Computed values

Formula & Symmetry & Case & Functional & Remark & Result \\
\hline
(100) Zn7Cu2La3 surface & C2/m & 4.4 Å film & HSE12s & - & average DOS within approximately ±0.2 eV of the Fermi level 0.814 states/eV per atom \\
Al3PdY3Si2 & - & (10-10)-oriented film, about 12 Å thick (on the ordered crystal's own axes), with La for the outermost Y & vdW-DF3-opt2 & - & average DOS within approximately ±0.2 eV of the Fermi level 0.326 states/eV per atom \\
(110) Au5Y4La surface & P4/mmm & 10.0 Å film & r2SCAN & doubtful & average DOS within approximately ±0.2 eV of the Fermi level 0.852 states/eV per atom \\
(010) NiPd2Te2 surface & Ibam & 22.5 Å film & PBEsol & - & average DOS within approximately ±0.2 eV of the Fermi level 0.539 states/eV per atom \\
(11-20) Al2PtCa surface & R3m & 4.3 Å film & r2SCAN & doubtful & average DOS within approximately ±0.2 eV of the Fermi level 0.495 states/eV per atom \\
Bi2HgSn2 & P4/mbm & - & HISS+SOC & - & average DOS within approximately ±0.2 eV of the Fermi level 0.396 states/eV per atom \\
CaScTaIr2 & - & (100) film, about 9 Å thick, with Rh for the outermost Ir & r2SCAN & - & average DOS within approximately ±0.2 eV of the Fermi level 0.651 states/eV per atom; spin polarisation near the Fermi level 6.29 %; maximum spin magnetic moment on a single atom 0.389 Bohr magnetons \\
Nb2Te3 & C2/m & - & MVS & - & average DOS within approximately ±0.2 eV of the Fermi level 0.584 states/eV per atom \\
(10-10) Ir2Cr surface & P-62m & 12.4 Å film & r2SCAN & - & average DOS within approximately ±0.2 eV of the Fermi level 0.903 states/eV per atom; spin polarisation near the Fermi level 23.46 %; maximum spin magnetic moment on a single atom 3.196 Bohr magnetons \\
Au8Ni & I4/mmm & - & LDA (VWN) & - & average DOS within approximately ±0.2 eV of the Fermi level 0.380 states/eV per atom \\
Al3Co2 & R-3m & - & LDA & - & average DOS within approximately ±0.2 eV of the Fermi level 0.733 states/eV per atom; spin polarisation near the Fermi level -27.75 %; maximum spin magnetic moment on a single atom 0.664 Bohr magnetons \\
Sn6MgBa2 & P-3m1 & - & r2SCAN+rVV10+SOC & doubtful & average DOS within approximately ±0.2 eV of the Fermi level 0.423 states/eV per atom \\
RuCrMo2N4 & P-3m1 & - & HISS & - & average DOS within approximately ±0.2 eV of the Fermi level 0.425 states/eV per atom \\
TiMnRuAl & F-43m & (110) surface, 4.2 Å film & PBEsol+SOC & doubtful & average DOS within approximately ±0.2 eV of the Fermi level 0.700 states/eV per atom; maximum spin magnetic moment on a single atom 2.893 Bohr magnetons; maximum absolute local orbital moment 0.023 Bohr magnetons \\
(110) AgZrHfMg surface & P4mm & 6.7 Å film & LDA & - & average DOS within approximately ±0.2 eV of the Fermi level 1.130 states/eV per atom \\
Zn2Ni6Ge & - & (10-10)-oriented film, about 12 Å thick (on the ordered crystal's own axes), with Au for the outermost Ni & AM05 & - & average DOS within approximately ±0.2 eV of the Fermi level 0.684 states/eV per atom \\